Compound  System  Method  Remark  Thermodynamic threshold energy at 0 K [eV]
gas-phase dissociative ionization e⁻ + Si(NH2)(NMe2) → Si(NH2)⁺ + NMe2 + 2 e⁻  -  B2GP-PLYP-D3(BJ)//ωB97X-D3(BJ)  not checked against measurements  10.53
gas-phase dissociative electron attachment e⁻ + SiHMe(OEt) → SiHMe⁻ + OEt  -  PBE0-D3(BJ)//ωB97X-D3(BJ)  not checked against measurements; a structure keeps a stray imaginary mode  2.90
EI fragmentation W(C6H6)(CO)2 + e⁻ → [C6H6]⁺ + W(CO)2 + 2e⁻ (gas phase)  -  B2GP-PLYP-D3(BJ)//ωB97X-D3(BJ)  not checked against measurements  12.99
gas-phase ion-pair formation e⁻ + CH2NHMe → CH2=NH⁺ + CH3⁻ + e⁻  parent molecule: methylaminomethyl radical  ωB97M-V//ωB97X-D3(BJ)  not checked against measurements  10.65